compound; case; functional; remark; long-range diffusion barrier relative to the most stable site, q = +1 [eV]
interstitial H in amorphous InGaZnO4; mean over samples; DFT-HSE06; "a learned potential made the glass; the activation energy is too high, to judge by measurements"; 1.39